{"compound": "AlTi2C", "space_group": "R3m", "system": "substitutional vanadium on the titanium site (site 1 of 2), sublattice concentration 1/14", "method": "HSE06", "substitution energy [eV]": 0.4}
{"compound": "HfAs", "space_group": "Cmcm", "method": "MS0", "density of states within about 0.4 eV of the Fermi level [states/eV per atom]": 0.425}
{"compound": "NbCrCa2O6(010) slab", "space_group": "P2_1/c", "system": "slab thickness = 5.5 Å", "method": "PBEsol+DMFT", "remark": "not the ground state", "largest lasting moment of a d shell in the paramagnet [μB]": 2.854, "largest instantaneous moment of a d shell [μB]": 3.007}
{"compound": "Pd4InSb3(010) slab", "space_group": "Imm2", "system": "slab thickness = 11.2 Å", "method": "r2SCAN+SOC", "density of states within about 0.2 eV of the Fermi level [states/eV per atom]": 0.606}